- wadeite (K2ZrSi3O9), holes: HSE06+SOC (remark: The holes are so heavy that they may hop rather than move in bands, which the calculation assumes) S (900 K, doping 1e+18 cm⁻³) 863 μV K⁻¹, S (900 K, doping 1e+19 cm⁻³) 665 μV K⁻¹, S (900 K, doping 1e+20 cm⁻³) 467 μV K⁻¹, S (900 K, doping 1e+21 cm⁻³) 269 μV K⁻¹